Simulation summary

Compound	Symmetry	Case	Method	Result
Se3 Sn1 Te1 Zr1	-	freestanding sheet, biaxially strained in plane by +3%	DFT (LDA)	near-Fermi-level density of states (DOS, window half-width ≈ 0.2 eV) 0.185 states/eV per atom; ΔE vs. the undeformed cell 16.47 meV/atom; avg. in-plane σ2D (tension > 0) 1.966 N/m
Mo4 Nb1	R-3m	-	DFT (LDA)	near-Fermi-level density of states (DOS, window half-width ≈ 0.2 eV) 0.848 states/eV per atom
C1 Ge1 Si2	P-4m2	+2% biaxial strain in (001), no Poisson relaxation	SCAN	near-Fermi-level density of states (DOS, window half-width ≈ 0.2 eV) 0.124 states/eV per atom
HfMoSeTe3	P3m1	on the lattice of TiMoSeTe3	rev-vdW-DF2	near-Fermi-level density of states (DOS, window half-width ≈ 0.2 eV) 0.374 states/eV per atom